| Crystal | Space group | Case | Functional | net spin moment [μB per atom] |
|---|---|---|---|---|
| FeBiO₄ | I4₁md | (110) surface plane, 7.3 Å film | GGA-PBEsol | 0.50 |
| NiGaO3 | - | (001) film, about 9 Å thick ({0001} on the underlying hexagonal axes), with Al for the outermost Ga | HSE | 0.20 |
| TiNb2Ga2 | - | (100) film, about 14 Å thick (on the ordered crystal's own axes), with Al for the outermost Ga | HSE | 0.21 |
| Hf₃Mn₂Ir | P4/mmm | (110) surface plane, 8.9 Å film | GAM | 0.54 |
| LiMgPdSn-type TiFeCoSn | - | (110) surface plane, 8.5 Å film | SOGGA | 0.42 |
| ScHfCuGa | F-43m | (110) surface plane, 6.9 Å film | vdW-DF | 0.00 |
| ZrVSnSe₆ | Cm | isolated sheet, 1 layer | HSE06+D3(BJ) | 0.14 |
| Co₂PdAl₃ | P4/mmm | (110) surface plane, 5.9 Å film | HSE | 0.45 |